Computed values

| formula | symmetry | functional | remark | total magnetic moment per atom [μB per atom] |
|---|---|---|---|---|
| Zr$_{3}$CoSi$_{3}$ | C2/m, monoclinic | DFT (r2SCAN) | - | 0.00 |
| Hf$_{5}$ZnSb$_{3}$ | P6$_{3}$/mcm, hexagonal | r2SCAN+rVV10 | - | 0.00 |
| Cu$_{2}$In$_{2}$Se$_{3}$S | C2, monoclinic | r2SCANh | - | 0.00 |
| LiGaGe$_{2}$Te$_{6}$ | Cc, monoclinic | HSEsol | - | 0.00 |
| La$_{4}$Sb$_{3}$S | R-3m, rhombohedral | r2SCAN+rVV10 | - | 0.00 |
| ScMo$_{2}$O$_{6}$ | P2$_{1}$/c, monoclinic | hybrid DFT (HSE06) | - | 0.00 |
| SrBiFeTiO$_{6}$ | R3, rhombohedral | DFT (r2SCAN) | - | 0.00 |
| CaPt$_{2}$Au$_{4}$ | I4/mmm, tetragonal | DFT (r2SCAN) | - | 0.00 |
| 1T-SiTe2 | P-3m1 | rev-vdW-DF2 | - | 0.00 |
| CeCu2Se4Tl2 | C2/m | hybrid DFT (HSE06) | - | 0.00 |
| La$_{2}$Ti$_{2}$SiO$_{9}$ | C2/m, monoclinic | DFT (r2SCAN) | - | 0.00 |
| YSbTe | Pnma | r2SCAN+rVV10 | - | 0.00 |
| TlCu$_{2}$TaS$_{4}$ | Ama2, orthorhombic | DFT (r2SCAN) | - | 0.00 |
| Sc$_{3}$MoB$_{7}$ | Cmcm, orthorhombic | DFT (r2SCAN) | - | 0.00 |
| TmHgO | P4/nmm, tetragonal | DFT (r2SCAN) | 4f moments left out | 0.00 |
| Ag$_{2}$CdSiS$_{4}$ | Pc, monoclinic | r2SCAN+rVV10 | - | 0.00 |
| Cr$_{3}$GaC$_{2}$ | P6$_{3}$/mmc, hexagonal | DFT-PBEsol | - | 0.25 |
| Sr$_{3}$ZnIn | P2$_{1}$/m, monoclinic | DFT (r2SCAN) | - | 0.00 |
| PbSb$_{2}$Te$_{4}$ | R-3m, rhombohedral | rev-vdW-DF2 | - | 0.00 |
| InAlS$_{3}$ | P6$_{1}$, hexagonal | r2SCAN+rVV10 | - | 0.00 |
| CaHf$_{3}$N$_{4}$ | P6$_{3}$/mmc, hexagonal | DFT (r2SCAN) | - | 0.00 |
| Mg$_{2}$GeSiN$_{4}$ | I-42m, tetragonal | DFT (r2SCAN) | - | 0.00 |
| Sn$_{2}$SeS | Pmn2$_{1}$, orthorhombic | r2SCAN+rVV10 | - | 0.00 |
| Nb$_{3}$Cr$_{3}$N | Fd-3m, cubic | DFT (r2SCAN) | - | 0.10 |